First-principles data

According to PBEsol, CaSn3 (Pm-3m) (r2SCAN structure) (remark: the lattice has imaginary phonons at 295 K in one or more functionals) has a ballistic-limit conductance per cross-sectional area, current crossing the (001) plane of 0.346 ×10¹⁵ S/m², a ballistic-limit conductance per cross-sectional area, current crossing the (110) plane of 0.360 ×10¹⁵ S/m² and a ballistic-limit conductance per cross-sectional area, current crossing the (111) plane of 0.361 ×10¹⁵ S/m². At the HSE06 level, Bi$_2$Nb$_3$S$_6$ (P6$_3$/mcm) (DFT-r2SCAN optimised crystal structure) shows a ballistic-limit conductance per cross-sectional area, current crossing the (0001) plane of 0.125 ×10¹⁵ S/m², a ballistic-limit conductance per cross-sectional area, current crossing the (10$\bar{1}$0) plane of 0.239 ×10¹⁵ S/m², a ballistic-limit conductance per cross-sectional area, current crossing the (11$\bar{2}$0) plane of 0.240 ×10¹⁵ S/m² and a ballistic-limit conductance per cross-sectional area, current crossing the (10$\bar{1}$1) plane of 0.240 ×10¹⁵ S/m². At the TASK level, ScNi$_2$Si$_2$ (I4/mmm) (remark: not checked against measurements) shows a ballistic-limit conductance per cross-sectional area, current crossing the (001) plane of 0.981 ×10¹⁵ S/m², a ballistic-limit conductance per cross-sectional area, current crossing the (100) plane of 0.725 ×10¹⁵ S/m², a ballistic-limit conductance per cross-sectional area, current crossing the (110) plane of 0.683 ×10¹⁵ S/m², a ballistic-limit conductance per cross-sectional area, current crossing the (101) plane of 0.772 ×10¹⁵ S/m², a ballistic-limit conductance per cross-sectional area, current crossing the (111) plane of 0.711 ×10¹⁵ S/m² and a ⟨G/A⟩ in the ballistic limit, averaged over all plane normals of 0.818 ×10¹⁵ S/m². At the LAK level, LuOsB$_2$ (Pnma) (r²SCAN geometry, b < a < c setting) shows a ballistic-limit conductance per cross-sectional area, current crossing the (111) plane of 0.224 ×10¹⁵ S/m². According to HSE06, MoIr$_3$ (P6$_3$/mmc) (DFT-r2SCAN optimised crystal structure) has a ballistic-limit conductance per cross-sectional area, current crossing the (0001) plane of 0.746 ×10¹⁵ S/m², a ballistic-limit conductance per cross-sectional area, current crossing the (10$\bar{1}$0) plane of 0.734 ×10¹⁵ S/m², a ballistic-limit conductance per cross-sectional area, current crossing the (11$\bar{2}$0) plane of 0.729 ×10¹⁵ S/m² and a ballistic-limit conductance per cross-sectional area, current crossing the (10$\bar{1}$1) plane of 0.824 ×10¹⁵ S/m². At the r²SCAN level, Pt$_3$Ga$_7$ (Im$\bar{3}$m) (DFT-r2SCAN optimised crystal structure) shows a ballistic-limit conductance per cross-sectional area, current crossing the (001) plane of 0.448 ×10¹⁵ S/m², a ballistic-limit conductance per cross-sectional area, current crossing the (110) plane of 0.418 ×10¹⁵ S/m² and a ballistic-limit conductance per cross-sectional area, current crossing the (111) plane of 0.422 ×10¹⁵ S/m². At the r2SCAN with spin–orbit coupling level, HfCoAs (Pnma) (r²SCAN geometry, b < a < c setting) (remark: its Fermi surface is small, so slight doping could change this greatly) shows a ballistic-limit conductance per cross-sectional area, current crossing the (111) plane of 0.0420 ×10¹⁵ S/m². According to r²SCAN, In (I4/mmm) (remark: not checked against measurements) has a ballistic-limit conductance per cross-sectional area, current crossing the (001) plane of 1.08 ×10¹⁵ S/m², a ballistic-limit conductance per cross-sectional area, current crossing the (100) plane of 0.965 ×10¹⁵ S/m², a ballistic-limit conductance per cross-sectional area, current crossing the (110) plane of 1.04 ×10¹⁵ S/m², a ballistic-limit conductance per cross-sectional area, current crossing the (101) plane of 1.02 ×10¹⁵ S/m², a ballistic-limit conductance per cross-sectional area, current crossing the (111) plane of 1.02 ×10¹⁵ S/m² and a ⟨G/A⟩ in the ballistic limit, averaged over all plane normals of 1.02 ×10¹⁵ S/m². At the LAK level, Ba$_3$Ga$_2$Al$_3$ (P6$_3$/mmc) (DFT-r2SCAN optimised crystal structure) shows a ballistic-limit conductance per cross-sectional area, current crossing the (0001) plane of 0.225 ×10¹⁵ S/m², a ballistic-limit conductance per cross-sectional area, current crossing the (10$\bar{1}$0) plane of 0.226 ×10¹⁵ S/m², a ballistic-limit conductance per cross-sectional area, current crossing the (11$\bar{2}$0) plane of 0.227 ×10¹⁵ S/m² and a ballistic-limit conductance per cross-sectional area, current crossing the (10$\bar{1}$1) plane of 0.235 ×10¹⁵ S/m². According to r2SCAN with spin–orbit coupling, La3Pt4 (R-3) (r2SCAN structure) has a ballistic-limit conductance per cross-sectional area, current crossing the (0001) plane of 0.306 ×10¹⁵ S/m², a ballistic-limit conductance per cross-sectional area, current crossing the (10$\bar{1}$0) plane of 0.195 ×10¹⁵ S/m², a ballistic-limit conductance per cross-sectional area, current crossing the (11$\bar{2}$0) plane of 0.193 ×10¹⁵ S/m² and a ballistic-limit conductance per cross-sectional area, current crossing the (10$\bar{1}$1) plane of 0.287 ×10¹⁵ S/m². At the r2SCAN with spin–orbit coupling level, Y$_4$RuCd (F$\bar{4}$3m) (DFT-r2SCAN optimised crystal structure) shows a ballistic-limit conductance per cross-sectional area, current crossing the (001) plane of 0.115 ×10¹⁵ S/m², a ballistic-limit conductance per cross-sectional area, current crossing the (110) plane of 0.116 ×10¹⁵ S/m² and a ballistic-limit conductance per cross-sectional area, current crossing the (111) plane of 0.116 ×10¹⁵ S/m². At the LAK level, LaNiSb (P63/mmc) (r2SCAN structure) shows a ballistic-limit conductance per cross-sectional area, current crossing the (0001) plane of 0.109 ×10¹⁵ S/m², a ballistic-limit conductance per cross-sectional area, current crossing the (10$\bar{1}$0) plane of 0.215 ×10¹⁵ S/m², a ballistic-limit conductance per cross-sectional area, current crossing the (11$\bar{2}$0) plane of 0.212 ×10¹⁵ S/m² and a ballistic-limit conductance per cross-sectional area, current crossing the (10$\bar{1}$1) plane of 0.206 ×10¹⁵ S/m². According to r²SCAN, Y$_3$Ir (Pnma) (geometry optimized at the r²SCAN level, axis convention c < a < b) has a ballistic-limit conductance per cross-sectional area, current crossing the (111) plane of 0.234 ×10¹⁵ S/m². At the HSE06 level, β′-AgZn (Pm-3m) (remark: not checked against measurements) shows a ballistic-limit conductance per cross-sectional area, current crossing the (001) plane of 0.914 ×10¹⁵ S/m², a ballistic-limit conductance per cross-sectional area, current crossing the (110) plane of 0.895 ×10¹⁵ S/m², a ballistic-limit conductance per cross-sectional area, current crossing the (111) plane of 0.950 ×10¹⁵ S/m² and a ⟨G/A⟩ in the ballistic limit, averaged over all plane normals of 0.917 ×10¹⁵ S/m². At the HSE06 level, TaPd$_2$ (Immm) (r2SCAN-relaxed structure, a < b < c) shows a ballistic-limit conductance per cross-sectional area, current crossing the (111) plane of 0.869 ×10¹⁵ S/m². At the LAK level, Na$_2$Ca$_2$Ta$_3$O$_{10}$ (I4/mmm) (DFT-r2SCAN optimised crystal structure) shows a ballistic-limit conductance per cross-sectional area, current crossing the (001) plane of 0.00135 ×10¹⁵ S/m², a ballistic-limit conductance per cross-sectional area, current crossing the (100) plane of 0.189 ×10¹⁵ S/m², a ballistic-limit conductance per cross-sectional area, current crossing the (110) plane of 0.193 ×10¹⁵ S/m², a ballistic-limit conductance per cross-sectional area, current crossing the (101) plane of 0.187 ×10¹⁵ S/m² and a ballistic-limit conductance per cross-sectional area, current crossing the (111) plane of 0.192 ×10¹⁵ S/m². According to r²SCAN, Li$_2$AgAl (F$\bar{4}$3m) (remark: not checked against measurements) has a ballistic-limit conductance per cross-sectional area, current crossing the (001) plane of 0.850 ×10¹⁵ S/m², a ballistic-limit conductance per cross-sectional area, current crossing the (110) plane of 0.827 ×10¹⁵ S/m², a ballistic-limit conductance per cross-sectional area, current crossing the (111) plane of 0.855 ×10¹⁵ S/m² and a ⟨G/A⟩ in the ballistic limit, averaged over all plane normals of 0.844 ×10¹⁵ S/m². According to PBEsol, Y$_3$Ni$_7$B$_2$ (P6$_3$/mmc) (DFT-r2SCAN optimised crystal structure) has a ballistic-limit conductance per cross-sectional area, current crossing the (0001) plane of 0.381 ×10¹⁵ S/m², a ballistic-limit conductance per cross-sectional area, current crossing the (10$\bar{1}$0) plane of 0.358 ×10¹⁵ S/m², a ballistic-limit conductance per cross-sectional area, current crossing the (11$\bar{2}$0) plane of 0.359 ×10¹⁵ S/m² and a ballistic-limit conductance per cross-sectional area, current crossing the (10$\bar{1}$1) plane of 0.369 ×10¹⁵ S/m². At the PBEsol level, TiAl2 (I41/amd) (r2SCAN structure) shows a ballistic-limit conductance per cross-sectional area, current crossing the (001) plane of 0.271 ×10¹⁵ S/m², a ballistic-limit conductance per cross-sectional area, current crossing the (100) plane of 0.400 ×10¹⁵ S/m², a ballistic-limit conductance per cross-sectional area, current crossing the (110) plane of 0.412 ×10¹⁵ S/m², a ballistic-limit conductance per cross-sectional area, current crossing the (101) plane of 0.397 ×10¹⁵ S/m² and a ballistic-limit conductance per cross-sectional area, current crossing the (111) plane of 0.411 ×10¹⁵ S/m². At the r2SCAN with spin–orbit coupling level, NaPt$_3$B (P6/mmm) (DFT-r2SCAN optimised crystal structure) shows a ballistic-limit conductance per cross-sectional area, current crossing the (0001) plane of 0.528 ×10¹⁵ S/m², a ballistic-limit conductance per cross-sectional area, current crossing the (10$\bar{1}$0) plane of 0.494 ×10¹⁵ S/m², a ballistic-limit conductance per cross-sectional area, current crossing the (11$\bar{2}$0) plane of 0.515 ×10¹⁵ S/m² and a ballistic-limit conductance per cross-sectional area, current crossing the (10$\bar{1}$1) plane of 0.564 ×10¹⁵ S/m². According to PBEsol, perovskite Ti$_3$AlN (DFT-r2SCAN optimised crystal structure) (remark: the lattice has imaginary phonons at 295 K in one or more functionals) has a ballistic-limit conductance per cross-sectional area, current crossing the (001) plane of 0.348 ×10¹⁵ S/m², a ballistic-limit conductance per cross-sectional area, current crossing the (110) plane of 0.341 ×10¹⁵ S/m² and a ballistic-limit conductance per cross-sectional area, current crossing the (111) plane of 0.345 ×10¹⁵ S/m². At the r2SCAN with spin–orbit coupling level, SrIr$_2$B$_2$ (Fddd) (r2SCAN-relaxed structure, a < b < c) shows a ballistic-limit conductance per cross-sectional area, current crossing the (001) plane of 0.108 ×10¹⁵ S/m², a ballistic-limit conductance per cross-sectional area, current crossing the (100) plane of 0.154 ×10¹⁵ S/m², a ballistic-limit conductance per cross-sectional area, current crossing the (010) plane of 0.227 ×10¹⁵ S/m², a ballistic-limit conductance per cross-sectional area, current crossing the (110) plane of 0.179 ×10¹⁵ S/m², a ballistic-limit conductance per cross-sectional area, current crossing the (101) plane of 0.160 ×10¹⁵ S/m² and a ballistic-limit conductance per cross-sectional area, current crossing the (011) plane of 0.193 ×10¹⁵ S/m². At the r²SCAN level, BaPtAs$_2$ (Cmcm) (geometry optimized at the r²SCAN level, axis convention c < a < b) shows a ballistic-limit conductance per cross-sectional area, current crossing the (111) plane of 0.399 ×10¹⁵ S/m². According to r²SCAN, La$_2$Ni$_2$In (Pbam) (geometry optimized at the r²SCAN level, axis convention c < a < b) has a ballistic-limit conductance per cross-sectional area, current crossing the (111) plane of 0.401 ×10¹⁵ S/m². According to r²SCAN, KZrS2 (R-3m) (r2SCAN structure) (remark: the lattice has imaginary phonons at 295 K in one or more functionals) has a ballistic-limit conductance per cross-sectional area, current crossing the (0001) plane of 0.115 ×10¹⁵ S/m², a ballistic-limit conductance per cross-sectional area, current crossing the (10$\bar{1}$0) plane of 0.473 ×10¹⁵ S/m², a ballistic-limit conductance per cross-sectional area, current crossing the (11$\bar{2}$0) plane of 0.467 ×10¹⁵ S/m² and a ballistic-limit conductance per cross-sectional area, current crossing the (10$\bar{1}$1) plane of 0.468 ×10¹⁵ S/m². At the PBEsol level, SrSn4 (Cmcm) (r2SCAN structure, axes a < c < b) shows a ballistic-limit conductance per cross-sectional area, current crossing the (111) plane of 0.581 ×10¹⁵ S/m². At the PBEsol level, Cu (Fm-3m) (r2SCAN structure) shows a ballistic-limit conductance per cross-sectional area, current crossing the (001) plane of 1.11 ×10¹⁵ S/m², a ballistic-limit conductance per cross-sectional area, current crossing the (110) plane of 1.17 ×10¹⁵ S/m² and a ballistic-limit conductance per cross-sectional area, current crossing the (111) plane of 1.11 ×10¹⁵ S/m². According to LAK, Bi$_2$PdO$_4$ (I4cm) (DFT-r2SCAN optimised crystal structure) (remark: it has a gap, or nearly one, in some functional, so may be no metal) has a ballistic-limit conductance per cross-sectional area, current crossing the (001) plane of 0.0937 ×10¹⁵ S/m², a ballistic-limit conductance per cross-sectional area, current crossing the (100) plane of 0.0752 ×10¹⁵ S/m², a ballistic-limit conductance per cross-sectional area, current crossing the (110) plane of 0.0753 ×10¹⁵ S/m², a ballistic-limit conductance per cross-sectional area, current crossing the (101) plane of 0.0914 ×10¹⁵ S/m² and a ballistic-limit conductance per cross-sectional area, current crossing the (111) plane of 0.0901 ×10¹⁵ S/m². According to r2SCAN with spin–orbit coupling, MgRh$_6$P$_4$ (P$\bar{6}$m2) (DFT-r2SCAN optimised crystal structure) has a ballistic-limit conductance per cross-sectional area, current crossing the (0001) plane of 0.290 ×10¹⁵ S/m², a ballistic-limit conductance per cross-sectional area, current crossing the (10$\bar{1}$0) plane of 0.300 ×10¹⁵ S/m², a ballistic-limit conductance per cross-sectional area, current crossing the (11$\bar{2}$0) plane of 0.303 ×10¹⁵ S/m² and a ballistic-limit conductance per cross-sectional area, current crossing the (10$\bar{1}$1) plane of 0.304 ×10¹⁵ S/m². According to r2SCAN with spin–orbit coupling, LuNiP (P63/mmc) (r2SCAN structure) has a ballistic-limit conductance per cross-sectional area, current crossing the (0001) plane of 0.398 ×10¹⁵ S/m², a ballistic-limit conductance per cross-sectional area, current crossing the (10$\bar{1}$0) plane of 0.449 ×10¹⁵ S/m², a ballistic-limit conductance per cross-sectional area, current crossing the (11$\bar{2}$0) plane of 0.446 ×10¹⁵ S/m² and a ballistic-limit conductance per cross-sectional area, current crossing the (10$\bar{1}$1) plane of 0.448 ×10¹⁵ S/m². At the HSE06 level, Sr2Bi3 (Pnna) (r2SCAN structure, axes c < b < a) (remark: without dispersion, so weakly bound layers or chains may lie too far apart) shows a ballistic-limit conductance per cross-sectional area, current crossing the (001) plane of 0.223 ×10¹⁵ S/m², a ballistic-limit conductance per cross-sectional area, current crossing the (100) plane of 0.0754 ×10¹⁵ S/m², a ballistic-limit conductance per cross-sectional area, current crossing the (010) plane of 0.232 ×10¹⁵ S/m², a ballistic-limit conductance per cross-sectional area, current crossing the (110) plane of 0.215 ×10¹⁵ S/m², a ballistic-limit conductance per cross-sectional area, current crossing the (101) plane of 0.207 ×10¹⁵ S/m² and a ballistic-limit conductance per cross-sectional area, current crossing the (011) plane of 0.195 ×10¹⁵ S/m². At the PBEsol level, LaNiZn (P$\bar{6}$2m) (DFT-r2SCAN optimised crystal structure) shows a ballistic-limit conductance per cross-sectional area, current crossing the (0001) plane of 0.601 ×10¹⁵ S/m², a ballistic-limit conductance per cross-sectional area, current crossing the (10$\bar{1}$0) plane of 0.413 ×10¹⁵ S/m², a ballistic-limit conductance per cross-sectional area, current crossing the (11$\bar{2}$0) plane of 0.415 ×10¹⁵ S/m² and a ballistic-limit conductance per cross-sectional area, current crossing the (10$\bar{1}$1) plane of 0.584 ×10¹⁵ S/m².